First-principles data

orthorhombic Au$_{2}$S$_{3}$Sn (Cmc2$_{1}$) | HSE06 + spin-orbit coupling | undoped carriers of each sign (900 K): 7.2e+14 per cm³
CuAl5Se8 (C2) | r²SCAN | rms displacement at 298 K (Se, a): 0.101 Å | rms displacement at 298 K (Se, b): 0.101 Å | rms displacement at 298 K (Se, c): 0.099 Å
triclinic Bi$_{2}$La$_{4}$O$_{9}$ (P1), electron transport | r2SCAN + spin-orbit coupling | Seebeck coefficient at 900 K (doping 1e+18 per cm³): -705 μV/K | Seebeck coefficient at 900 K (doping 1e+19 per cm³): -507 μV/K | Seebeck coefficient at 900 K (doping 1e+20 per cm³): -310 μV/K | Seebeck coefficient at 900 K (doping 1e+21 per cm³): -126 μV/K
tetragonal AgGaSe$_{4}$Zn$_{2}$ (I$\bar{4}$2m) | r2SCAN + spin-orbit coupling | undoped conductivity over relaxation time (a, 900 K): 0.0037 ×10¹⁸ per Ω m s | undoped conductivity over relaxation time (c, 900 K): 0.0038 ×10¹⁸ per Ω m s
AgGaSeS (I212121) | r²SCAN | isochoric specific heat at 298 K: 0.323 J/(g K)
rhombohedral MgTe (R$\bar{3}$m), for T = 300 K | r2SCAN+rVV10 | lattice thermal conductivity within one 100 nm grain (a): 5.0 W/(m K) | lattice thermal conductivity within one 100 nm grain (b): 5.0 W/(m K) | lattice thermal conductivity within one 100 nm grain (c): 0.81 W/(m K)
cubic B$_{6}$Y (Pm$\bar{3}$m) | r²SCAN | vibrational free energy (50 K): 113 meV/atom | vibrational free energy (100 K): 111 meV/atom | vibrational free energy (200 K): 103 meV/atom | vibrational free energy (298 K): 91 meV/atom | vibrational free energy (600 K): 27 meV/atom | vibrational free energy (1000 K): -106 meV/atom
monoclinic CoMg$_{5}$O$_{6}$ (C2/m), for T = 300 K | r2SCAN+U | median free path (heat carriers): 76 nm | median speed (heat carriers): 5.4 km/s | median lifetime (heat carriers): 13 ps